Computed values

Mg3Mn2Al18 in Fd-3m
functional: r2SCAN
frequency of the highest phonon mode: 393 cm⁻¹
phonon band centre: 233 cm⁻¹
Debye temperature from the mean lattice vibrational frequency: 447 K
maximum phonon gap: 0 cm⁻¹
zero-point vibrational energy: 43.3 meV per atom
specific heat capacity at constant volume c_V (T = 298 K): 0.767 kJ/(kg K)

barium iron oxide (BaFe2O4) in Cmc21, at a temperature of 300 K
functional: r2SCAN+U
κ_ph: 2.3 W/m-K
isotopically pure lattice thermal conductivity: 2.3 W/m-K
phonon thermal conductivity κ_ph in grains of size 100 nm: 1.6 W/m-K
lattice thermal diffusivity α_L: 1.1 mm²/s
isochoric heat capacity per unit volume: 2.11 MJ/(m³ K)
heat-capacity-weighted anharmonic linewidth (% of frequency): 2.6